Computed values

crystal	space group	method	remark	result
Ca3YMn4O12	Pm	r²SCAN+U	-	elastic constant C11 302 GPa; elastic constant C12 139 GPa; elastic constant C13 126 GPa; elastic constant C22 310 GPa; elastic constant C23 127 GPa; elastic constant C33 283 GPa
HfPt7Si2	I4/mmm	r2SCAN meta-GGA	-	elastic constant C11 342 GPa; elastic constant C12 217 GPa; elastic constant C13 162 GPa; elastic constant C33 377 GPa; elastic constant C44 78.8 GPa; elastic constant C66 144 GPa
S	C2221	r²SCAN+rVV10	-	elastic constant C11 29.3 GPa; elastic constant C12 2.5 GPa; elastic constant C13 -1.4 GPa; elastic constant C22 17.2 GPa; elastic constant C23 14.4 GPa; elastic constant C33 26.7 GPa
SrAg2InS4	I-42m	r2SCAN meta-GGA	-	elastic constant C11 114 GPa; elastic constant C12 61.0 GPa; elastic constant C13 26.3 GPa; elastic constant C33 69.3 GPa; elastic constant C44 15.1 GPa; elastic constant C66 23.6 GPa
scheelite-type yttrium tantalate	-	r2SCAN meta-GGA	elastically unstable	elastic constant C16 -71.0 GPa
TiGeTe6	C2/m	r²SCAN+rVV10	-	elastic constant C44 26.6 GPa; elastic constant C55 8.4 GPa; elastic constant C66 11.3 GPa; elastic constant C15 1.0 GPa; elastic constant C25 -0.9 GPa; elastic constant C35 -4.2 GPa
Rb2Au3	Immm	r2SCAN meta-GGA	-	elastic constant C44 11.6 GPa; elastic constant C55 7.1 GPa; elastic constant C66 22.6 GPa
TbIr4B4	P42/n	r2SCAN meta-GGA	-	elastic constant C11 306 GPa; elastic constant C12 223 GPa; elastic constant C13 198 GPa; elastic constant C33 417 GPa; elastic constant C44 83.4 GPa; elastic constant C66 86.2 GPa
In2Ti3S8	C2/m	r2SCAN meta-GGA	-	elastic constant C11 107 GPa; elastic constant C12 50.2 GPa; elastic constant C13 48.5 GPa; elastic constant C22 124 GPa; elastic constant C23 37.7 GPa; elastic constant C33 116 GPa
Na2SiO2(OH)2·5H2O	P21	r²SCAN+rVV10	-	elastic constant C11 59.2 GPa; elastic constant C12 26.3 GPa; elastic constant C13 25.4 GPa; elastic constant C22 67.1 GPa; elastic constant C23 26.2 GPa; elastic constant C33 60.4 GPa
BaIrO5	P-1	r2SCAN meta-GGA	-	elastic constant C24 -5.6 GPa; elastic constant C25 10.8 GPa; elastic constant C26 -5.4 GPa; elastic constant C34 -3.2 GPa; elastic constant C35 1.5 GPa; elastic constant C36 -5.0 GPa
Ca2Mn2O7	P-1	r²SCAN+U	-	elastic constant C45 -4.4 GPa; elastic constant C46 -7.2 GPa; elastic constant C56 -2.0 GPa
CaCr4(PO4)4	P1	r²SCAN+U	-	elastic constant C44 40.1 GPa; elastic constant C55 48.4 GPa; elastic constant C66 32.1 GPa; elastic constant C14 0.4 GPa; elastic constant C15 -33.1 GPa; elastic constant C16 2.9 GPa
Nb4AuIn	Cmmm	r2SCAN meta-GGA	-	elastic constant C11 234 GPa; elastic constant C12 119 GPa; elastic constant C13 148 GPa; elastic constant C22 272 GPa; elastic constant C23 93.9 GPa; elastic constant C33 252 GPa
Rh3Zn2Sn	P-3m1	r2SCAN meta-GGA	-	elastic constant C11 312 GPa; elastic constant C12 138 GPa; elastic constant C13 126 GPa; elastic constant C33 320 GPa; elastic constant C44 73.4 GPa; elastic constant C14 17.0 GPa
C5H7N3OS2	P-1	r²SCAN+rVV10	-	elastic constant C11 24.3 GPa; elastic constant C12 9.7 GPa; elastic constant C13 12.2 GPa; elastic constant C22 24.7 GPa; elastic constant C23 12.9 GPa; elastic constant C33 33.7 GPa